Computed values

compound	space group	system	method	remark	result
Al/Ir(111) (fcc) with one Al adatom per cell	-	A = 102 Å² per surface cell	r²SCAN + Boltzmann transport	this method missed its lab check	complement of the specularity parameter, 1 - p (0 for specular scattering) 0.676; Δρ·d per surface, thick-film limit 3.96 μΩ cm nm; non-specular (diffuse) scattering cross section per defect 17.4 Å²; surface-defect resistivity increase times thickness, referred to the clean surface, per 1 nm⁻² of defects 1.02 μΩ cm nm
InGaZnO$_4$ in the amorphous state	-	Ga atom (with a share of the trapped electrons; neighbours O at 1.89, 1.90 and 1.95 Å; nearest metal Zn at 2.42 Å; 1.75 Å from the defect) at an O vacancy (charge 0; the missing O was bonded to 1 In, 1 Ga and 1 Zn; nearest metals Zn at 1.7 Å, Ga at 1.7 Å, In at 2.5 Å, Ga at 2.6 Å and In at 2.9 Å)	HSE06 on r²SCAN geometries	such values missed their lab check; a learned potential made the glass; includes a lasting rearrangement of the glass; the sign means little, as η is near 1	⁷¹Ga QCC (C_Q) -17.6 MHz; asymmetry η$_Q$ of the quadrupole coupling tensor 0.97
tetragonal ZrSr$_2$O$_4$	P4$_2$/ncm	-	GGA-PBEsol	-	static k value (at 0 K) 23.3
S substituting for Ti at the coincidence interface of C54 TiSi2(001) with bcc Ta(110)	-	one solute atom per 1.18 nm², matched at 6:15 surface cells, rotated by 10.7°, Ta strained by 1.6% and 0.2%, with a the shortest axis and c the longest	r²SCAN	not checked against measurements; an idealized interface, with no sites tried inside the Ta; the conductor would break within itself first	ΔE$_{FS}$ of a substitutional solute, bulk TiSi$_2$ site to TiSi$_2$ fracture surface (negative if bound) -4.65 eV
GeO(OH)$_2$ → GeO(OH) + OH (gas phase)	-	-	CCSD(T)//ωB97X-D3(BJ)	not checked against measurements	bond dissociation energy at 0 K 4.03 eV
C6* (chain) → CCCC* + C2* on Si-terminated TaSi$_2$(10$\bar{1}$2)	-	chain-C6: a chain of bare carbon atoms	RPBE//rev-vdW-DF2	not checked against measurements	ΔE$_r$ (each adsorbed species calculated separately) 0.03 eV
amorphous In-Ga-Zn oxide (In:Ga:Zn = 1:3:2)	-	H atom (neighbours Zn at 1.58 Å (which has 4 O); nearest O at 2.56 and 2.56 Å) at interstitial H (charge -1; as H on metal; nearest metals Zn at 1.6 Å, Ga at 2.2 Å, Zn at 2.7 Å, Ga at 2.9 Å and In at 3.0 Å)	r²SCAN	such values missed their lab check, which had only other elements; a learned potential made the glass; usually not the lowest form at this charge	quadrupolar coupling C_Q(²H) 0.069 MHz; asymmetry η$_Q$ of the quadrupole coupling tensor 0.07
polar orthorhombic Hf$_{0.5}$Zr$_{0.5}$O$_2$ with Ti substituting for 6.25% of the cations	-	(001) film, biaxial strain ε = +2%, one quasi-random cation arrangement in a Hf$_{15}$Zr$_{15}$Ti$_2$O$_{64}$ cell	r²SCAN+rVV10	not checked against measurements	mean static dielectric constant at fixed strain 27.4; clamped out-of-plane dielectric constant of the film (static) 28.6; mean high-frequency relative permittivity 4.98; long-axis (a) static dielectric constant, strain-clamped 22.1; static relative permittivity ε$_r$ along the b axis at constant strain 31.5; static k value along the polar c axis at fixed strain 28.6
individual Ni atom on a free-standing 1H-WSe$_2$ membrane with a single-atom W vacancy	-	-	RPBE on r²SCAN+rVV10 geometries	the same calculation in r2SCAN+rVV10 missed its lab check; the saddle is unconfirmed	relative energy of the permeation transition state (reference: isolated atom) -5.55 eV; relative energy of the pass-through transition state (zero: adatom on pristine sheet) -3.54 eV
the reaction SiH2N(CH3)2* → N(CH3)2* + SiH2* on Si-terminated C54-TiSi2(111)	-	-	r²SCAN+rVV10//rev-vdW-DF2	not checked against measurements	ΔE$_r$ (each adsorbed species calculated separately) 0.22 eV
gas-phase PH$_2$(NH$_2$) fragmenting into PH(NH$_2$) and atomic hydrogen	-	-	ωB97M-V//ωB97X-D3(BJ)	not checked against measurements; a structure keeps a stray imaginary mode	bond dissociation energy at 0 K 3.18 eV
pristine (0001) facet of β-phase Si$_3$N$_4$	-	surface N atom (bonded to H and 2 Si; 0.3 Å below the adsorbate-free surface's top heavy atom) beside reacted PH3 (split into PH2 (on Si) and H (on N)), adsorbate coverage of 0.67 per nm²	r²SCAN on r²SCAN+rVV10 geometries	the surface is metastable, as it has a lower form; other products may be lower	net Bader charge of the nitrogen atom in the ground state -1.97 e; Bader atomic charge q(N) in the core-hole final state, hole charge counted -1.60 e
organosilicate glass (SiCOH) with CH3/Si = 1/3 (Si$_{30}$C$_{10}$O$_{55}$H$_{30}$ model)	-	reaction Si-O + H2O → Si-OH + H-O of one molecule with one Si-O bond, at one 1.64 Å bond picked for a low transition state, with the attacked Si bonded to 3 O and 1 C, and the leaving O to 2 Si at an angle of 124° to the bond, before the molecule comes	r²SCAN+rVV10	the glass is a bond-switching model	QTAIM charge of the attacked Si center 3.15 e; Bader effective charge of the departing O atom -1.63 e
CH$_2$C(C)O* dissociation into CH$_2$CO* and C* on Ru(10$\bar{1}$5)	-	-	rev-vdW-DF2	this method missed its lab check	energy barrier for the surface reaction from the adsorbed initial state 1.49 eV
amorphous InZnO_x (In/Zn = 2/1)	-	O atom (bonded to 4 In; 3.76 Å from the defect) at interstitial H (charge -1; as H on metal; nearest metals Zn at 1.6 Å, Zn at 1.7 Å, In at 3.0 Å, Zn at 3.3 Å and In at 3.4 Å)	HSE06 on r²SCAN geometries	such values missed their lab check; a learned potential made the glass; usually not the lowest form at this charge	C_Q (e²qQ/h) of ¹⁷O -1.42 MHz
bare (111)-oriented copper surface	-	ordered monolayer of the amine C10H6F17N (R-NH2 → RNH2*, R = 1H,1H,2H,2H-perfluorodecyl), Γ = 3.64 molecules nm⁻², 2/cell	rev-vdW-DF2	this kind of calculation missed its lab check; such changes were mostly too negative	ΔWF upon coating -1.36 eV
wurtzite AlN	-	V$_\text{Al}$–Si$_\text{Al}$, most stable geometry for each charge state	DD-r²SCAN	not checked against measurements	Ω$_{rel}$ for q = -2 with E$_F$ at the valence-band maximum 1.8 Å3; Ω$_{rel}$ for q = -2 with E$_F$ at the conduction-band minimum -12.2 Å3; slope of defect formation energy vs. (001) biaxial tensile strain, charge state -2, Fermi level at VBM -317 meV/%; lowest slope of formation energy vs. tensile strain among defect orientations, uniaxial stress along [100], charge -2, Fermi level at the valence band maximum -132 meV/%; maximum strain derivative of the defect formation energy over orientations, uniaxial tension along [100], charge state -2, Fermi level at the VBM -101 meV/%
clean monoclinic HfO$_2$($\bar{1}$11) surface	-	one impact of a neutral 15 eV Ar atom, incident along the normal, aimed at a point 0.1 Å from the highest atom, which is O, on a line that passes 0.10 Å from O at the top and 1.82 Å from Hf 0.9 Å below the top, slab at 0 K, at the moment of the greatest force on the projectile	r²SCAN+rVV10 on r²SCAN geometries	not checked against measurements; one trajectory, not a mean	potential energy V (zero for the slab at rest with the projectile far away) 6.47 eV
monoclinic Ga$_2$O$_3$	-	C$_\text{i}$, most stable geometry for each charge state	HSE	not checked against measurements	Ω$_{rel}$ for q = +4 with E$_F$ at the valence-band maximum 14.6 Å3; Ω$_{rel}$ for q = +4 with E$_F$ at the conduction-band minimum 44.2 Å3; slope of defect formation energy vs. (001) biaxial tensile strain, charge state +4, Fermi level at VBM -131 meV/%; strain derivative of the defect formation energy under uniaxial tension along [100], charge state +4, Fermi level at the VBM 60 meV/%
the third intermediate in the aqueous cleavage of the Si-N bond of Si(NH2)F2-NHSiH3 (a cluster model of silicon nitride) by F⁻	-	3 further explicit waters, etchant at 1 mol/L, associative path; at this point: adduct	ωB97M-V/SMD//B3LYP-D4	-	WBI(Si–N_leaving) 0.77; q$_{IAO}$(central Si) 1.90 e; q$_{IAO}$(leaving N) -1.20 e; Wiberg bond index of the newly formed Si–O bond 0.74
vacancy-compensated Mn-doped Pca2₁ HfO$_2$, Mn on 6.25% of cation sites and vacancies on 3.12% of O sites	-	zero stress, single Hf$_{30}$Mn$_2$O$_{62}$ SQS, single domain, axis 1 ∥ long axis, axis 3 ∥ P (fluorite reference)	r²SCAN+rVV10	not checked against measurements	stiffness matrix element C44 85 GPa; stiffness matrix element C55 83 GPa; stiffness matrix element C66 118 GPa
the third transition state in the aqueous cleavage of the Si-N bond of Si(NH2)2F-N(SiH3)2 (a cluster model of silicon nitride) by acid hydrolysis with H3O⁺	-	3 further explicit waters, etchant at 1 mol/L, associative path; at this point: 2 H transfers	ωB97M-V/SMD//B3LYP-D4	-	WBI(Si–N_leaving) 0.71; q$_{IAO}$(central Si) 1.81 e; q$_{IAO}$(leaving N) -1.33 e
insertion reaction AlCl3 + SiCl2 → Al(SiCl3)Cl2 in the gas phase	-	-	ωB97M-V//ωB97X-D3(BJ)	-	ΔH$_{rxn}$ at 298 K -74.7 kJ/mol; Gibbs free energy of reaction at 100 °C and 1 bar -14.5 kJ/mol; Gibbs free energy of reaction at 200 °C and 1 bar 2.8 kJ/mol; Gibbs free energy of reaction at 300 °C and 1 bar 20.1 kJ/mol; Gibbs free energy of reaction at 400 °C and 1 bar 37.3 kJ/mol
the gas-phase reaction GeCl3(NHEt) → GeCl3 + NHEt	-	-	a collision-limit estimate on r²SCAN-D4//PBE0-D3(BJ)	not checked against measurements	upper limit of log10 k∞ (k∞ in s⁻¹) at 200 °C -13.2; upper limit of log10 k∞ (k∞ in s⁻¹) at 300 °C -7.5; upper limit of log10 k∞ (k∞ in s⁻¹) at 400 °C -3.5